RPBE-D3//r2SCAN+rVV10 predicts that NF3 adsorbed on Si(100)-(2×1), with one OH and one H on each dimer, and every OH on the same side of the row (coverage 0.85 per nm², reacted: split into N (on Si) and 3 × F (on Si), 3 F-N bonds opened) (remark: not checked against measurements; other products may be lower) has a reaction energy for chemisorption from the gas, with reaction at the surface (negative = exothermic) of -9.13 eV.